## Cu3Nb2O8 (space group No. 2)
vdW-DF2 results
remark: not the ground state
computed electronic gap between occupied and empty levels: 0.000 eV